Calculated properties

(100) intermetallic SrMgPt₂Zn surface (space group I4̄m2), 4.2 Å thick
functional: GGA-PBEsol
vacuum work function: 3.34 eV

(001) intermetallic V₁₁Co surface (space group Immm), 6.1 Å thick
functional: LDA
vacuum work function: 5.18 eV

Ta₂RuN₃ (tantalum ruthenium nitride) (space group P6̄2m), (101̄0) facet, 13.3 Å thick
functional: mBEEF
vacuum work function: 4.73 eV

Hf4ZrS4Se6, Sb substituting for Se (site 4 of 6) in a sheet, 16.7% Sb
functional: GGA-PBEsol
remark: doubtful
vacuum work function: 5.40 eV

(110) intermetallic ZrPdAg surface (space group I4mm), 7.4 Å thick
functional: rev-vdW-DF2
vacuum work function: 4.45 eV

VSnPt₂Se₈ (vanadium tin platinum selenide) (space group C2/m), nanosheet, 1 monolayer
functional: BEEF-vdW
vacuum work function: 5.81 eV

(110) intermetallic FePd₂Zn surface (space group P4/mmm), 3.9 Å thick
functional: HSE
vacuum work function: 4.37 eV

Ti₂NiAs (titanium nickel arsenide) (space group P2₁/m), (010) facet, 3.6 Å thick
functional: GGA-PBEsol
vacuum work function: 4.03 eV

Y3NiGa3Sn2 (space group P-62m), (10-10) surface, 12.4 Å film
functional: SOGGA
vacuum work function: 3.39 eV

AgCu7 (space group P4/mmm), (110) surface, 9.2 Å film
functional: r2SCAN+D3(BJ)
vacuum work function: 4.39 eV

CaCuO₂ (calcium copper oxide) (space group Cmmm), (110) facet, 8.1 Å thick
functional: AM05
vacuum work function: 5.60 eV

La₃Cr₂N₆ (lanthanum chromium nitride) (space group I4/mmm), (101) facet, 3.7 Å thick
functional: r²SCAN
vacuum work function: 3.24 eV